1. cod adsorbed on Rh(111), cod: 1,5-cyclooctadiene: r2SCAN+rVV10//rev-vdW-DF2 (remark: the same calculation in rev-vdW-DF2 missed its lab check; the slab's lower magnetic state isn't used) E_ads (negative if bound) -2.57 eV, formation energy relative to CH4(g) and H2(g) 6.64 eV
2. the gas-phase dissociative ionization e⁻ + Rh(MeCp)(C4H6) → Rh(MeCp)⁺ + 1,3-C4H6 + 2 e⁻, ligand: butadiene: PBE0-D3(BJ)//ωB97X-D3(BJ) (remark: not checked against measurements) 0 K thermochemical threshold energy 9.61 eV
3. amorphous InGaZnO4 (cooled at 3 K/ps), H atom (of a hydroxyl; nearest O at 0.988 and 1.87 Å; its O has Zn at 1.99 Å (which has 4 O), Zn at 2.07 Å (4 O), Zn at 2.08 Å (5 O)) at interstitial H (charge -1; as a hydroxyl; nearest metals Zn at 2.3 Å, Zn at 2.6 Å, Zn at 2.6 Å, In at 2.7 Å and Zn at 2.9 Å): HSE06 on r2SCAN geometries (remark: such values missed their lab check, which had only other elements; a learned potential made the glass; metals trap two of the electrons, and in HSE06 such forms are almost never as stable as charge +1; includes a lasting rearrangement of the glass) C_Q(²H) 0.228 MHz, electric-field-gradient (EFG) asymmetry η 0.07
4. V_O+H complex in a-InZnO with In:Zn = 1:1, avg. over sites: DD-PBE0 (remark: a learned potential made the glass; not checked against measurements; leaves out levels buried in the valence band, so may be too shallow; some of its traps are shallow in r2SCAN, and may ionise in a larger cell) occupied Kohn-Sham defect level with respect to the conduction band edge, charge -1 -1.03 eV
5. single gas-phase pair of neutral Mn and W atoms, lowest-lying state found, unrestricted orbitals: scalar-relativistic r2SCAN ⟨S**2⟩ at r = 0.7 Å 3.75, ⟨S**2⟩ at r = 0.8 Å 0.81, ⟨S**2⟩ at r = 0.9 Å 0.81, ⟨S**2⟩ at r = 1 Å 0.82, ⟨S**2⟩ at r = 1.1 Å 0.84, ⟨S**2⟩ at r = 1.2 Å 0.84
6. β-Si3N4(0001) with 6.0 NH2 and 6.0 NH per nm², etch step (*N)2(*NH)Si(NH2) + HF(g) → (*N)2SiF(NH2)···*NH2 (HF adding across the Si-N back bond (to *NH), with a neighbouring group of the surface as the proton's relay), 1.50 nm² cell: r2SCAN+rVV10 (remark: not checked against measurements) reactant adsorption energy before reaction (negative means binding) -0.80 eV, reaction energy from the separated reactants to the product 0.22 eV
7. wurtzite GaN (space group P63mc), Nb on Ga's site, charge +2, no free-carrier scattering, 1e20 defects/cm³, averaged over directions: PBEsol (partly with r2SCAN force constants) + T-matrix and Boltzmann transport (remark: the same calculation in r2SCAN missed its lab check on dopants that give free carriers; the defect's scattering is probably a little low; from a small supercell, whose images affect the defect strongly) κL (300 K, boundary MFP 20 nm) 16.9 W/m·K, κL (300 K, boundary MFP 100 nm) 40.1 W/m·K, κL (300 K, boundary MFP 1000 nm) 82.4 W/m·K
8. HCHO_ads → CH2_ads + O_ads on aluminum-terminated RuAl(100): RPBE//rev-vdW-DF2 (remark: not checked against measurements) ΔrE for separately adsorbed species -0.44 eV
9. reaction Al(CH3)3Cl* + RhCl2* → Al(CH3)2Cl* + Rh(CH3)Cl2* on the Al/Rh-terminated RhAl(110) surface: r2SCAN+rVV10//rev-vdW-DF2 (remark: the same calculation in rev-vdW-DF2 missed its lab check; a pose with a barely broken bond is lower; the saddle is only one stage's, and another may be higher; DFT didn't follow the whole path) activation energy relative to the separately adsorbed reactants 0.80 eV
10. atomic H on the Si-terminated tetragonal MoSi2(112) surface, 9.7 H/nm² adlayer (8 per cell), weakest-bound atom in its most stable position, in the presence of the other adatoms: rev-vdW-DF2 height of H relative to the top atomic plane of the clean surface 0.57 Å, d_min(H–Mo) 1.76 Å, d_min(H–Si) 1.94 Å, nearest-neighbor H–H distance between this atom and the rest of the layer 2.27 Å, net charge on hydrogen (Bader partitioning) -0.32 e
11. interstitial C in a bcc Mo Σ27 (1 -4 1)/(-11 -4 5) asymmetric GB with 35.4° misorientation, site no. 3 of 67 in order of increasing energy from a machine-learning potential, 0.79 solutes per nm²: PBEsol + Landauer transport (remark: the same calculation in r2SCAN missed its lab check on pure metals' clean boundaries) added area-specific resistance vs. the undoped boundary 0.007 fΩ m², areal resistance 0.916 fΩ m², electron reflection coefficient R (mean), (1 -4 1) side incidence 53.9 %, electron reflection coefficient R (mean), (-11 -4 5) side incidence 53.2 %, Landauer conductance per unit cross-sectional area 0.5850 ×10¹⁵ S/m²
12. Cu (space group Fm-3m), interstitial S, under 1 bar of S2, if no compound forms: PBEsol on rescaled r2SCAN geometries (remark: not checked against measurements) log10 of the sulfur solubility (atoms per host atom) at 100 °C -30.9, log10 of the sulfur solubility (atoms per host atom) at 400 °C -19.2, log10 of the sulfur solubility (atoms per host atom) at 800 °C -13.8
13. gaseous MgH(tBu)⁻, doublet, anion of: (tert-butyl)hydridomagnesium: ωB97X-D3(BJ) magnesium–hydrogen distance (centre to ligand) 1.791 Å, magnesium–carbon distance (centre to ligand) 2.184 Å, θ_C-Mg-H 117 deg
14. Σ43 (335)[1-10] symmetric tilt grain boundary in rock-salt TiN: RPBE (remark: not checked against measurements) excess energy of the grain boundary per unit area 2.268 J/m2
15. cubic GaAs (gallium arsenide) (space group F-43m, #216), Sc_Ga at the ISF on the (111) plane, charge state 0: r2SCAN (VASP) (remark: not checked against measurements) E_seg at the site nearest the fault plane, negative for binding -0.123 eV, change in the fault energy per 1% of sites (of the Ga sites, estimated for a dilute random solution) -2.4 mJ/m²
16. Ta(NH)Br4* → TaBr4* + NH* on the N-terminated ε-TaN(10-11) surface: optB88-vdW//rev-vdW-DF2 (remark: the same calculation in rev-vdW-DF2 missed its lab check; the barrier may be too low, as DFT didn't follow the whole path) activation energy from the adsorbed reactant 1.01 eV